Calculated properties

* HfSiC2 (space group P3m1): DFT (PBE) reciprocal of the direction-averaged inverse hole effective mass 0.839 m_0